{"compound": "La2Ir4AlSn3", "space_group": "#115", "system": "neutral antisite aluminum on the tin sublattice (4-fold site), 30-atom cell, from the pure elements", "method": "PET-MAD-S 1.6 (machine-learned potential)", "formation enthalpy [eV]": -0.80}
{"compound": "V2ZnN", "space_group": "#194", "system": "neutral vacant vanadium site, 32-atom cell, from the pure elements", "method": "r2SCAN", "formation enthalpy [eV]": 2.07}
{"compound": "V4ZnC2S", "space_group": "P-6m2", "system": "neutral Zn-on-C antisite, 32-atom cell, from the pure elements", "method": "BEEF-vdW", "formation enthalpy [eV]": 4.74}
{"compound": "V15Ru", "space_group": "#221", "system": "neutral carbon in an interstitial position, 32-atom cell, Ru-rich", "method": "r2SCAN", "formation enthalpy [eV]": -0.93}